Computed values

## sample 1 of the a-Ti0.62(Si,Ge)0.38/Si0.5Ge0.5 contact stack with S-for-Si substitution at film site 8 (next to 7 Ti and 3 Ge)
PET-MAD (a learned potential, unrelaxed) results
segregation energy from the bulk: -1.69 eV

## P_Si defect coordinated to 3 Ge and 1 Si at site 2 in plane 4 of Si0.5Ge0.5/a-Ti0.50(Si,Ge)0.50 junction sample 4
r2SCAN (VASP, relaxed) results
segregation energy from the bulk: -0.362 eV
shift of the electron barrier: -0.463 eV
volume added by the dopant: 4.15 Å³

## Se_Si at the a-Ti0.50Si0.50/Si contact (sample 10, plane 1, site 3, neighbours: 2 Ti, 3 Si)
PET-MAD (a learned potential, unrelaxed) results
segregation energy from the bulk: -0.892 eV

## As_Si impurity at film site 11 in wide sample 5 of the Si/a-Ti0.50Si0.50 interface (local coordination 4 Ti + 3 Si)
r2SCAN (VASP, relaxed) results
segregation energy from the bulk: -0.397 eV
shift of the electron barrier: 0.0107 eV
volume added by the dopant: 3.77 Å³

## Ga migration along O-Sc-O (Sc substituting for Si⁴⁺) at a thick Si(001)/SiO2 interface (model C, around site 4, Si-O-Si angles 132° and 138°)
PET-MAD (a learned potential) results
energy change in the hop: -0.503 eV
migration barrier: 0.211 eV

## Σ11(332) grain boundary in Cu, second form, with C in hole 1 and C in hole 2
PET-MAD (a learned potential) results
segregation energy per defect: -0.372 eV
boundary energy: 0.464 J/m²
excess volume: 0.428 Å

## O adsorbed on monolayer Al on Ag(111)
HSE06 (our DFT code) results
remark: may be unconverged
change in work function at 1/4 ML: 0.026 eV

## As migration along the Si⁰–Si³⁺–O path at the Si(111)/SiO2 interface (model A, entry 30, Si–Si = 2.39 Å, Si–O–Si = 136°)
PET-MAD (a learned potential) results
formation energy relative to the atom in crystalline Si: 2.43 eV
energy change in the hop: 1.79 eV

## S-doped a-Ti0.50Si0.50/Si contact (wide-cell sample 9, dopant on Si site 1 in plane 4, with 4 Si neighbors)
HSE06 with spin–orbit coupling results
segregation energy from the bulk: -0.46 eV
shift of the electron barrier: -0.557 eV

## atomic oxygen on the Tc monolayer supported on Re/Pd(111)
the mean of r2SCAN and BEEF-vdW results
O adsorption energy at 1/4 ML: -3.71 eV
O adsorption energy from 1/4 to 1/2 ML: -3.44 eV
O adsorption energy from 1/2 to 1 ML: -2.78 eV
change in work function at 1/4 ML: 0.24 eV
upright O vibration at 1/4 ML: 493 cm⁻¹
energy of swapping the top two layers under oxygen: 0.14 eV/atom

## In for Si in plane 2 (site 2, with 1 Hf and 4 Si as neighbours) at a contact of amorphous Hf0.50Si0.50 on Si, sample 3
r2SCAN (VASP, relaxed) results
segregation energy from the bulk: -1.37 eV
shift of the electron barrier: 0.273 eV
volume added by the dopant: 7.94 Å³

## C hopping along O-Si⁴⁺-O at a Si(001)/SiO2 interface, model A (around 18: Si-O-Si 144° and 154°) at -5.0% strain
PET-MAD (a learned potential) results
formation energy relative to the atom in crystalline Si: 3.59 eV
energy change in the hop: 0.402 eV

## HCOF leaving F3Si-OCHF2
OrbMol (a learned potential, on PBE0 structures) results
barrier: 1.256 eV
reaction energy: -0.245 eV

## oxygen on a monolayer of Mg on Au on Pt(111) at +8.2% strain
PET-MAD (a learned potential) results
O adsorption energy at 1/4 ML: -5.28 eV
O adsorption energy from 1/4 to 1/2 ML: -5.26 eV
O adsorption energy from 1/2 to 1 ML: -4.35 eV
upright O vibration at 1/4 ML: 352 cm⁻¹

## substitutional antimony dopant at the a-Ti0.50(Si,Ge)0.50-on-Si0.5Ge0.5 contact (wide sample 6, atomic layer 2, Si site 3, neighbouring atoms: 2 Ge and 2 Si)
r2SCAN (VASP, relaxed) results
segregation energy from the bulk: -0.841 eV
shift of the electron barrier: -0.192 eV
volume added by the dopant: 10.0 Å³

## Σ3(111) grain boundary of copper with solute P in interstice 1
PET-MAD (a learned potential) results
segregation energy per defect: 0.733 eV
boundary energy: 2.15 J/m²
excess volume: 2.09 Å

## Si³⁺–O–Si⁴⁺ jump of P across site 7 (∠Si–O–Si = 129°) in model E of a thick rough Si(001)/SiO2 interface at a strain of +4.0%
PET-MAD (a learned potential) results
formation energy relative to the atom in crystalline Si: 2.92 eV
migration barrier: 1.10 eV

## Σ3 (111) twin boundary in molybdenum with sulfur replacing the host atom at the crowded site
r2SCAN results
segregation energy per defect: -2.64 eV
boundary energy: -0.391 J/m²
excess volume: 0.950 Å
specific resistance: 1.262 fΩ m²

## CBr2 + H3C–SnH3 insertion reaction
OrbMol (a learned potential, on PBE0 structures) results
insertion barrier: 29.67 kJ/mol
reaction energy: -305.98 kJ/mol
singlet-triplet gap of the attacker: 67.54 kJ/mol

## a Σ7(123) grain boundary in Mo
r2SCAN (VASP, on a learned potential's structure, coarse mesh) results
boundary energy: 2.04 J/m²

## Se for Si in the film (site 4, with 4 Ti and 2 Ge as neighbours) at a contact of amorphous Ti0.50(Si,Ge)0.50 on Si0.5Ge0.5, sample 14
a tunnelling model on r2SCAN (VASP, relaxed) results
log10 of the contact resistivity in Ω cm²: -8.89

## atomic oxygen on the Ru(0001) surface following a 3 L O2 exposure at 300 K
kinetic Monte Carlo on r2SCAN (VASP) results
oxygen coverage: 0.092 ML

## S hopping along O-Si⁴⁺-CH2(for O) in amorphous SiO2, model E (around 31: Si-O-Si 120° and 120°) at -7.0% strain
PET-MAD (a learned potential) results
formation energy relative to the atom in crystalline Si: 1.01 eV
migration barrier: 2.21 eV

## O* on strained Nb(110) (ε = -2%)
r2SCAN (VASP, free layers: 2, k points: 12, layers: 4) results
O adsorption energy at 1/4 ML: -4.85 eV
O adsorption energy from 1/4 to 1/2 ML: -4.66 eV
change in work function at 1/4 ML: -0.11 eV
upright O vibration at 1/4 ML: 481 cm⁻¹